{"compound": "Cl diffusion along the Σ3 (111)[1-10] symmetric tilt grain boundary in bcc Mo", "method": "RPBE", "remark": "the same calculation in r2SCAN missed its lab check", "energy of the substitutional Cl above the most stable state of Cl there [eV]": 0.00, "energy of the Cl interstitial or interstitialcy above the most stable state of Cl there [eV]": 0.15}
{"compound": "Cl migration along the N-terminated Cu(111)/TiN(111) coincidence interface", "system": "4:3 supercell match, relative rotation 30°, with the strain (-2.4% and -2.4%) applied to TiN", "method": "RPBE", "remark": "the same calculation in r2SCAN missed its lab check; an idealized interface", "energy of the substitutional Cl above the most stable state of Cl there [eV]": 0.29, "energy of the pair of substitutional Cl and a vacancy on Cu sites above the most stable state of Cl there [eV]": 0.00}
{"compound": "Cl diffusion along the coincidence interface of Mo(110) with Ti-terminated TiN(111)", "system": "matched at 14:13 surface cells, rotated by 0.8°, TiN strained by 0.2% and -2.7%", "method": "DFT (PBEsol)", "remark": "the same calculation in r2SCAN missed its lab check; an idealized interface", "energy of the substitutional Cl above the most stable state of Cl there [eV]": 0.00, "energy of the Cl interstitial or interstitialcy above the most stable state of Cl there [eV]": 0.33}